r2SCAN with HSE06 band edges run on TiGeO4 (space group No. 14), Al_Ti (remark: further charges may be stable) finished: N_unpaired (q = 0) = 1, N_unpaired (q = -1) = 0.00
r2SCAN+rVV10 run on chromium vanadium telluride (Cr3VTe8) (space group No. 2) finished: net magnetisation M of the isolated layer = 8.77 μB per formula unit, out-of-plane distance between a layer's outermost nuclei = 3.61 Å, interlayer distance in the bulk crystal = 6.55 Å, closest atomic contact between neighboring layers = 3.88 Å
HSE06 hybrid DFT run on Rb2Li2SiO4 (space group P-1), Li on Si's site finished: (0/-) acceptor level above the valence band = 1.63 eV, (0/-) acceptor level below the conduction band = 4.10 eV, (-/2-) double acceptor level above the valence band = 3.62 eV, (-/2-) double acceptor level below the conduction band = 2.10 eV, (2-/3-) triple acceptor level above the valence band = 4.00 eV, (2-/3-) triple acceptor level below the conduction band = 1.73 eV
HSE06 hybrid DFT run on rutile TiO2 (space group P42/mnm), Ga on Ti's site next to interstitial H (remark: sensitive to the host's soft mode) finished: pairing energy (isolated defects minus complex) for Fermi level at the host's own trapped hole's level = -0.05 eV, pairing energy (isolated defects minus complex) for Fermi level in the middle of the gap = 0.11 eV, pairing energy (isolated defects minus complex) for Fermi level at the host's own trapped electron's level = 0.12 eV, pairing energy (isolated defects minus complex) for neutral defects = 2.98 eV
r2SCAN+rVV10 run on lanthanum gold selenide (La5AuSe4) (space group No. 71), (001) surface plane, terminated by a half layer of LaSe over LaSe, LaSe and LaAu and, on the other side, terminated by a half layer of LaSe over LaSe and LaAu finished: avg. surface energy γ_s = 1.03 J m-2, mean surface stress (f_xx + f_yy)/2 (tension positive) = 0.9 N/m
CCSD(T) embedded in RPA+ run on MgO, Zn migration by the interstitial mechanism, rock-salt, charge +2 (remark: this method missed its lab check) finished: E_m (3D) = 0.94 eV
HSE06 hybrid DFT run on hexagonal La2O3 (space group No. 164), N_O-Y_La associate finished: pairing energy (isolated defects minus complex) for Fermi level in the middle of the gap = 0.00 eV, pairing energy (isolated defects minus complex) for neutral defects = 0.05 eV
r2SCAN meta-GGA run on Zn4B6O12S (space group I-43m), (110) surface, ending in half a plane of B over 2 O, from the bulk band edges finished: electron affinity = 3.17 eV